{"compound": "Zr2ON2", "space_group": "P1", "method": "DFT (r2SCAN)", "hole mass (at 10° from [110]) [m_e]": 1.7, "hole mass (at 17° from [011]) [m_e]": 2.9, "hole mass (at 13° from [101]) [m_e]": 4.0}
{"compound": "Sr(OH)2·H2O", "space_group": "Pmc21", "method": "r²SCAN+rVV10", "hole mass (along c) [m_e]": 2.6, "hole mass (along a) [m_e]": 2.8, "hole mass (along b) [m_e]": 41}
{"compound": "Al₂K₃H₉", "space_group": "P6₃/mmc", "method": "DFT (r2SCAN)", "hole mass (in the ab plane) [m_e]": 1.4, "hole mass (along c) [m_e]": 1.4}
{"compound": "ZrNd₃Na₃Se₈", "space_group": "R-3m", "method": "r²SCAN+rVV10", "hole mass (in the ab plane) [m_e]": 0.84, "hole mass (along c) [m_e]": 1.2}
{"compound": "SrLiK₂Br₅", "space_group": "Cmc2₁", "method": "r²SCAN+rVV10", "hole mass (along c) [m_e]": 2.1, "hole mass (along a) [m_e]": 3.1, "hole mass (along b) [m_e]": 25}
{"compound": "In₂SmKI₆", "space_group": "R3", "method": "r²SCAN+rVV10", "hole mass (in the ab plane) [m_e]": 0.86, "hole mass (along c) [m_e]": 1.9}
{"compound": "Ag₃TlS₂", "space_group": "Pbcn", "method": "DFT (r2SCAN)", "hole mass (along a) [m_e]": 0.55, "hole mass (along c) [m_e]": 1.2, "hole mass (along b) [m_e]": 1.4}
{"compound": "Ga₄MnCdS₈", "space_group": "P-4", "method": "DFT (r2SCAN)", "hole mass (in the ab plane) [m_e]": 6.4, "hole mass (along c) [m_e]": 7.7}
{"compound": "Li3CrF6", "space_group": "C2/c", "method": "r²SCAN+U", "hole mass (along c) [m_e]": 12}
{"compound": "Rb₃P₂Cl₉", "space_group": "P-3m1", "method": "r²SCAN+rVV10", "hole mass (in the ab plane) [m_e]": 1.4, "hole mass (along c) [m_e]": 0.45}
{"compound": "RhLaF₇", "space_group": "P2₁/c", "method": "DFT (r2SCAN)", "hole mass (along b) [m_e]": 8.1, "hole mass (at 14° from the normal to the ab plane) [m_e]": 40}
{"compound": "Sc₂BaTe₄", "space_group": "Cmcm", "method": "r²SCAN+rVV10", "hole mass (along c) [m_e]": 0.38, "hole mass (along a) [m_e]": 0.68, "hole mass (along b) [m_e]": 0.80}